Calculated properties

HfO2 on InGaZnO4 (both amorphous), Ga atom (bonded to 5 O at 1.88 to 2.05 Å; 2.4 Å from the defect's centre; 2.6 Å into the amorphous InGaZnO4 from the interface) at an O vacancy (charge +2; 0.9 Å into the amorphous InGaZnO4 from the interface) in a stack by r2SCAN ΔSCF on HSE06 geometries (remark: atoms' shifts narrowly missed their lab check; one small model of the interface; includes a wider rearrangement of the stack) → EB − ⟨EB⟩ for Ga 2p (average taken inside the amorphous InGaZnO4 without the defect) 0.39 eV
hydroxylated α-Al2O3(0001) surface with 15.3 nm⁻² of bridging OH, reaction O-H* + O-In(OH)2* → (O)2In(OH)* + H2O (condensation; following O-H* + InMe3 → O-InMe2* + CH4 and then O-InMe2* + H2O → O-InMe(OH)* + CH4 and then O-InMe(OH)* + H2O → O-In(OH)2* + CH4; the grafted In is bonded to one O and two OH of the surface), slab area 1.37 nm² per cell by r2SCAN+rVV10 → computed energy gap of the unreacted thin slab including surface states 4.52 eV, computed band gap Eg of the thin slab with surface states at the transition-state geometry 4.19 eV, computed electronic gap of the thin slab model with its surface states following the reaction and release of any volatile product 3.82 eV
4H-carborundum (No. 186), Sc_Si-Ga_Si pair, 4H polytype, charge -1, spin 1/2, on the hexagonal site of Si and the quasi-cubic site of Si, about Cs symmetry, nucleus: Si with 4 C at 1.83 to 1.88 Å, 1.83 Å from the atom with the most spin, mean of 2 alike by HSE06 (remark: the isotropic part lacks core polarization) → A_iso(²⁹Si) 28.4 MHz, ²⁹Si dipolar hyperfine coupling T (A∥ = a_iso + 2T) 0.51 MHz
zinc-blende aluminium arsenide (No. 216), H_i-V_Al pair, charge -2, atom: As with 3 Al at 2.40 to 2.41 Å, 2.3 Å from the defect by HSE06 ΔSCF on r2SCAN geometries (remark: such values missed their lab check; one k-point can split like atoms by about 0.3 eV) → EB(As 3d) − EB(As 3d, perfect crystal) -1.46 eV
gallium zinc oxide (amorphous, 1 Ga per 2 Zn), Zn atom (bonded to 4 O; to 5 O without the defect; 2.64 Å from the defect) at interstitial H (charge -1; as a hydroxyl; nearest metals Zn at 2.5 Å, Ga at 2.5 Å, Zn at 2.6 Å, Zn at 2.7 Å and Zn at 3.0 Å) by LAK on r2SCAN geometries (remark: such values missed their lab check; a learned potential made the glass; metals trap two of the electrons, and in HSE06 such forms are almost never as stable as charge +1; includes a lasting rearrangement of the glass) → C_Q (e²qQ/h) of ⁶⁷Zn 39.0 MHz
TiSi (Pnma), dissolved Ru, rich limits set by the pure elements or spontaneous vacancies, ignoring other compounds by r²SCAN (remark: not checked against measurements) → Q_int (equilibrium, Ti-rich, from the most stable site) 4.72 eV, Q_int (equilibrium, Si-rich, from the most stable site) 4.73 eV
(0001) face of β-Si3N4 bearing 6.0 NH2 and 6.0 NH per 100 Å², reaction N-H* + N-Sn(NMe2)3* → (N)2Sn(NMe2)2* + HNMe2 (later ligand exchange; following N-H* + Sn(NMe2)4 → N-Sn(NMe2)3* + HNMe2; the grafted Sn is bonded to one NH of the surface), slab area 1.50 nm² per cell by r2SCAN+rVV10 → highest occupied level of the slab relative to the vacuum level before the reaction -4.27 eV, energy of the slab's lowest unoccupied state relative to the vacuum level before reaction -0.80 eV, surface-normal dipole of the simulation cell at the TS minus that of the surface before reaction (positive outwards) -0.28 e Å
Ge–O bond cleavage by aqueous F⁻ in Ge(OH)3-OSiH3 (a cluster model of SiGe oxide), 2 additional explicit H₂O, etchant at 1 mol L⁻¹, associative reaction path by DLPNO-CCSD(T)/CBS//B3LYP-D4 plus ωB97M-V/SMD solvation (remark: this method missed its lab check; the change with temperature is unreliable) → log10 of the reaction rate per bond in 1/s from the Eyring equation at 80 °C with 1 M etchant 4.1
bare Ru(0001), Cl atom (bonded to Ta, and to 2 Ru of the surface; one of 2 alike) of intact adsorbed TaCl5, coverage 0.99 per nm² by r2SCAN ΔSCF on r2SCAN+rVV10 geometries (remark: not checked against measurements) → ΔEB(Cl 2p3/2) + Φ(adsorbate-free surface), relative to the average over 5 Cl bonded to Ta in gaseous TaCl5 -1.98 eV, initial-state part of the Cl 2p3/2 shift (relative to Cl bonded to Ta in gaseous TaCl5, a mean over 5 such atoms, after adding the adsorbate-free surface's work function) 0.69 eV, final-state (screening) part of the Cl 2p3/2 shift (relative to Cl bonded to Ta in gaseous TaCl5, a mean over 5 such atoms, after adding the adsorbate-free surface's work function) -2.67 eV
N in-diffusion at Si-terminated ZrSi2(021), with c < a < b, 9.8 nitrogen atoms per square nanometre adsorbed (6 per cell), the most weakly bound one diffusing in from its most stable surface site to its most stable site up to 2.58 Å deep, the others staying on the surface by RPBE on rescaled rev-vdW-DF2 geometries (remark: not checked against measurements; the layer reconstructs the surface, and other reconstructions may be lower) → overall energy barrier without zero-point correction 0.51 eV
gas-phase abstraction Sc(Me-amd)Cp2 + CH3 → Sc(CH3NC(CH2)NCH3)Cp2 + CH4, Me-amd: N,N'-dimethylacetamidinate by r2SCAN-D4//ωB97X-D3(BJ) (remark: the same calculation in ωB97M-V missed its lab check on transition metals' reaction enthalpies) → 298 K reaction enthalpy -41.5 kJ mol⁻¹
a 5-atom Al cluster on bare RuO2(110), lowest heaped or upright form by PBEsol (remark: the slab's magnetism may be an artefact) → shortest Al-Al bond length in the cluster 2.47 Å, shortest adsorbate–O(surface) distance 1.76 Å, total Hirshfeld spin moment of the cluster 0.0 μB, cluster/support interaction energy with the isolated cluster kept at its adsorbed geometry (positive for attraction) 14.32 eV
antiparallel CdI2-type bilayer of CaCl2 shearing from AbC AcB into AbC BaC stacking, stacking listed bottom to top, anions in uppercase by LDA (remark: not checked against measurements) → lattice parameter fixed to that of the isolated monolayer 3.986 Å, change in the electrostatic potential jump, upper minus lower vacuum 177.0 mV, out-of-plane 2D switchable polarisation (magnitude of ΔPz/2) 0.783 pC/m, sliding energy barrier 16.59 meV per unit cell, sliding barrier per area ΔE/A 1.206 meV Å⁻², maximum shear stress along the interlayer sliding path 275 MPa
the fourth transition state in the aqueous cleavage of the Si-Ge bond of SiH-Ge at a corner of a ten-atom cage cut from silicon and capped with H, as on a (111) face, with Si elsewhere (a cluster model of SiGe) by F⁻, 3 further explicit waters, etchant at 1 mol/L, associative path; at this point: H transfer by B3LYP-D4/C-PCM → Si–Ge_LG distance (LG: leaving group) 4.302 Å, unsigned wavenumber of the imaginary mode 1344 cm-1
otherwise H-terminated Si(111), band of the scissor of SiH2 bonded to two Si (one mode per cell) at the reacting site after the step Si2H6(g) → Si2H5* + H* (at two neighbouring top atoms (bare Si and bare Si)), supercell cross-section 1.2 nm² by r2SCAN+rVV10 (remark: not checked against measurements; the product may have lower forms) → out-of-plane IR intensity per cell 6.9 km/mol
N2H4 on ethylbenzene-modified Mo(321) (1.2 ethylbenzene molecules nm⁻²), 1.67 nm² cell, PhEt: ethylbenzene by optB88-vdW//rev-vdW-DF2 (remark: the same calculation in rev-vdW-DF2 missed its lab check on clean surfaces; the clean surface's cell may differ in width) → adsorption energy relative to that on the clean surface (positive = destabilized) 0.12 eV
RuTi (Pm-3m), Hf migration by the vacancy mechanism, starting from Hf on Ru's site and a vacancy of Ru, whose lowest pair has Hf moved to Ti's site by RPBE on r2SCAN geometries (remark: the same calculation in r2SCAN missed its lab check; a structure wasn't relaxed in its final electronic state; may not be converged with the cell's size; an upper bound) → activation energy for diffusion with a frozen-in vacancy concentration 3.33 eV
Na_1 on W(110) by r2SCAN+rVV10 → shortest adatom–W bond length at the global-minimum site 3.20 Å, adatom z coordinate at its ground-state site, with the clean surface's topmost atom at z = 0 2.78 Å, Bader charge in the most favourable adsorption site 0.83 e, absolute Hirshfeld spin moment of the adatom at its most stable site 0.00 μB
polar orthorhombic HfO2 (space group 29) with cation-site Y at 6.25% and compensating O vacancies on 1.56% of the O sublattice, epitaxially strained to the (111) plane of the polar phase at +2% biaxial strain, in its own lowest-energy orientation, single Hf30Y2O63 SQS by r2SCAN+rVV10 → crystal volume per cation-sublattice site 34.24 Å^3, mean biaxial stress (tension positive) 6.6 GPa
OH-terminated α-cristobalite SiO2(101) with 4.9 OH nm⁻² as single silanols, reaction O-AlH2(NEtMe2)* + H2O → O-AlH(OH)(NEtMe2)* + H2 (co-reactant's ligand exchange; following O-H* + AlH3(NEtMe2) → O-AlH2(NEtMe2)* + H2; the grafted Al is bonded to one O of the surface), slab area 1.63 nm² per cell by transition-state theory on HSE06-D3(BJ)//r2SCAN+rVV10 (remark: r2SCAN+rVV10 missed its lab check on barriers) → log10 of the reaction rate per free site (s⁻¹) from the gas phase at 1 Torr and 100 °C 2.6, log10 of the reaction rate per free site (s⁻¹) from the gas phase at 1 Torr and 200 °C 2.4, log10 of the reaction rate per free site (s⁻¹) from the gas phase at 1 Torr and 300 °C 2.2, log10 of the reaction rate per free site (s⁻¹) from the gas phase at 1 Torr and 400 °C 2.1, log10 of the rate constant (s⁻¹) for reaction from the adsorbed state at 100 °C 4.2, log10 of the rate constant (s⁻¹) for reaction from the adsorbed state at 200 °C 5.8
O vacancy with added H near the amorphous La2O3/amorphous SiO2 interface, 3.1 Å from interface 1 on the amorphous La2O3 side by r²SCAN (remark: one site in one model; not checked against measurements) → energy gain on capture of a free H atom (positive if bound) without change of the charge state +1 3.47 eV, energy gain on capture of a free H atom (positive if bound) without change of the charge state 0 3.47 eV
diffusion of the interstitial N in bulk MnP-type NiSi by PBEsol (remark: not checked against measurements) → activation energy for migration 0.74 eV
the reaction Al(C2H5)3* → Al(C2H5)2* + C2H5* on Al-terminated Al3Ta(110) precovered with 17.9 Ta per nm², 1.4 nm² cell by harmonic transition-state theory on r2SCAN+rVV10//rev-vdW-DF2 (remark: the same calculation in rev-vdW-DF2 missed its lab check on clean surfaces' barriers; an adsorbed state may be short-lived; it may split as it lands; no saddle, as the path falls straight to the products; may be too fast, as any rise to the separated fragments isn't counted) → 200 °C forward rate constant, log10(k/s⁻¹) 13.0, 300 °C forward rate constant, log10(k/s⁻¹) 13.1, 400 °C forward rate constant, log10(k/s⁻¹) 13.1
a single Os adatom on Zn(0001) by transition-state theory on RPBE (remark: the same calculation in r2SCAN+rVV10 missed its lab check on barriers; the adatom is partly embedded, or the surface buckles under it; the prefactor is assumed, and may be tenfold off) → hopping rate per path in the easiest direction at 25 °C 2.6e-08 s⁻¹, hopping rate per path in the easiest direction at 100 °C 0.00040 s⁻¹, hopping rate per path in the easiest direction at 250 °C 26 s⁻¹, hopping rate per path in the easiest direction at 400 °C 13000 s⁻¹
germanium-I, point defect Cu_Ge, at the measured lattice, charge 0, spin 1/2, about Cs symmetry, nucleus: Cu with 4 Ge at 2.30 to 2.38 Å, part of the defect and with the most spin by HSE06 (remark: transition-metal guests' couplings missed their lab check; probably depends on the cell's size; sensitive to the k-mesh; rough, as it's sensitive to the k-mesh; the orbital term is left out, and may be large) → ⁶³Cu anisotropic hyperfine constant b (A∥ = a + 2b) 39.7 MHz
amorphous mixed oxide of indium, gallium and zinc in the atomic proportions 2:1:1, O atom (bonded to 2 In, 1 Ga and 1 Zn; 2.75 Å from the defect) at an O vacancy holding one H (charge -1; as H on metal; the missing O was bonded to 1 In and 2 Ga; nearest metals Ga at 1.9 Å, Ga at 2.0 Å, In at 2.3 Å, In at 3.0 Å and Zn at 3.5 Å) by r²SCAN (remark: not checked against measurements; a learned potential made the glass; it may ionize in a larger cell; metals trap two of the electrons, and in HSE06 such forms are almost never as stable as charge +1; without the cell's charged background, about 0.2 eV higher per unit of positive charge; with the core hole its sign may differ) → initial-state O 1s core-level binding energy shift relative to the O average in the defect-free film -0.18 eV, initial-state oxygen 1s core-electron binding energy minus that of the same atom without the defect -0.01 eV
layer of (100)-oriented o-Hf0.5Zr0.5O2 with an amorphous SiO2 underlayer, Hf atom (bonded to 6 O at 2.04 to 2.21 Å; 2.1 Å from the defect's centre; 4.0 Å into the orthorhombic Hf0.5Zr0.5O2 from the interface) at an O vacancy (charge 0; 4.5 Å into the orthorhombic Hf0.5Zr0.5O2 from the interface) in a stack by r2SCAN ΔSCF on HSE06 geometries (remark: atoms' shifts narrowly missed their lab check; one small model of the interface; the alloy is an ordered stand-in; the frozen core made Hf's shifts 21% too large in test molecules) → change in the same atom's Hf 4f binding energy on introducing the defect -0.57 eV
amorphous InGaZnO4 quenched at 3 K/ps, O atom (bonded to 2 In and 2 Zn; 3.08 Å from the defect) at an O vacancy with one H 3.4 Å away (charge -1; as H on metal; the missing O was bonded to 2 Ga and 2 Zn; the metals nearest to the vacant site are Zn at 1.3 Å, Zn at 1.6 Å, Ga at 2.3 Å, In at 2.8 Å and Ga at 3.2 Å) by r²SCAN (remark: such values missed their lab check; a learned potential made the glass; it may ionize in a larger cell; metals trap two of the electrons, and in HSE06 such forms are almost never as stable as charge +1; the sign means little, as η is near 1) → ¹⁷O C_Q 2.62 MHz, ηQ 0.99
bare, unpassivated (-111) surface of the monoclinic polymorph of ZrO2, surface Zr atom (bonded to 6 O and H; 0.9 Å below the adsorbate-free surface's top heavy atom) beside intact adsorbed SiHCl3, adsorbed at a surface density of 0.75 × 10¹⁴ per cm² by r2SCAN ΔSCF on r2SCAN+rVV10 geometries (remark: its lab check passed, but had no case like this; at best metastable, as a reacted form is lower; less sure for a transition metal in a compound) → zirconium 3d5/2 core-electron binding energy shift (ΔCEBE) from the same level in the substrate -0.29 eV, initial-state contribution to the Zr 3d5/2 core-level shift relative to the substrate peak -0.37 eV, final-state component of the Zr 3d5/2 CLS (referenced to the substrate line) 0.08 eV
c-boron nitride, Mg_B-C_B pair, charge -1, spin 1/2, about C1 symmetry, nucleus: N with 3 B at 1.49 to 1.50 Å, 2.09 Å from the atom with the most spin by r2SCAN on HSE06 geometries (remark: this charge is never the stable one) → ¹⁴N quadrupole coupling constant e²qQ/h -1.65 MHz, spin-up minus spin-down electron count in the atom's Voronoi cell 0.168 electrons
reaction Co(acac)2* → Co(acac)* + acac* on Si-terminated CoSi2(111) precovered with 4.7 I per nm², 1.49 nm² cell, acac: acetylacetonate by r2SCAN+rVV10//rev-vdW-DF2 (remark: the same calculation in rev-vdW-DF2 missed its lab check on clean surfaces' barriers; getting through the layer probably has a higher barrier; may be bound too weakly, as this method favours another spin; the top lies below the separated reactants or products) → activation energy from the adsorbed reactant -0.23 eV, ETS − E(gas-phase reactant) -1.05 eV
ZrSiO4 (I41/amd), vacancy of O next to a vacancy of Si, charge -1, spin 1/2, about C1 symmetry, nucleus: Zr with 8 O at 2.00 to 2.40 Å, 2.15 Å from the atom with the most spin by HSE06 (remark: this charge is never the stable one; the isotropic part is numerically unsure by about 3 MHz; the isotropic part lacks core polarization) → ⁹¹Zr Fermi contact term A_iso -3.33 MHz